Simulation summary

ordered W₀.₅Mo₀.₅Pd₂ (P4/mmm) (shear strain of +1.5% between the [001] and [110] directions) was studied in MACE-MPA-0 (machine-learned potential), where its energy relative to the unstrained cell equals 1.118 meV/atom and its shear stress equals 1.548 GPa.
Rb₂AgBiBr₆ (Fm-3m) (+1% strain applied along the [111] axis) was studied in DFT-r2SCAN, where its energy relative to the unstrained cell equals 0.187 meV/atom and its uniaxial stress, positive in tension equals 0.181 GPa.
Within PET-OMat-S (machine-learned potential), RbCeS2 (R-3m) (+2.25% shear strain between [11-20] and [0001]) is found to have an energy relative to the unstrained cell of 0.911 meV/atom and a shear stress of 0.420 GPa.
Within BKS (force field), SiO₂ (I4₁/amd) (+0.5% strain applied along the [100] axis) is found to have an energy relative to the unstrained cell of 0.201 meV/atom and a uniaxial stress, positive in tension of 0.621 GPa.
Within DFT-HSE06, CoNi₄Cu₃ (P2/m) (+2% (001) biaxial strain) (remark: doubtful) is found to have an energy relative to the unstrained cell of 7.624 meV/atom and a mean in-plane stress, positive in tension of 4.863 GPa.
ordered Mg₀.₅Cd₀.₅Te (Amm2) (+2% strain applied along the [010] axis) was studied in PET-OMAD-S (machine-learned potential), where its energy relative to the unstrained cell equals 1.061 meV/atom and its uniaxial stress, positive in tension equals 0.482 GPa.
Pt₃Ni (P4/mmm) (uniaxial [001] strain of +1.6%, laterally clamped) was studied in EAM (force field), where its energy relative to the unstrained cell equals 2.839 meV/atom and its uniaxial stress, positive in tension equals 4.072 GPa.
Within PET-OMat-S (machine-learned potential), CaIrSn2 (Cmcm) (+4.5% shear strain between [010] and [001]) is found to have an energy relative to the unstrained cell of 4.408 meV/atom and a shear stress of 1.332 GPa.
Within CHGNet 0.3.0+D3(BJ) (machine-learned potential), ordered Cd₀.₆Hg₀.₄S (Imm2) (-0.75% (001) biaxial strain) is found to have an energy relative to the unstrained cell of 0.281 meV/atom and a mean in-plane stress, positive in tension of -0.228 GPa.
Within DFT-r2SCAN, LiAs₃O₈ (C2/m) (+3% biaxial (001) strain at constant perpendicular cell length) (remark: doubtful: two programs disagree under PBEsol) is found to have an energy relative to the unstrained cell of 16.18 meV/atom.
Within MACE-MPA-0 (machine-learned potential), Sc₃HfCo₄ (Pmmm) (-1.5% (001) biaxial strain) is found to have an energy relative to the unstrained cell of 4.918 meV/atom and a mean in-plane stress, positive in tension of -3.507 GPa.
Within SevenNet-0+D3(BJ) (machine-learned potential), LuScCu₂O₂Se₂ (P4mm) (-4.5% strain applied along the [110] axis) is found to have an energy relative to the unstrained cell of 13.57 meV/atom and a uniaxial stress, positive in tension of -6.688 GPa.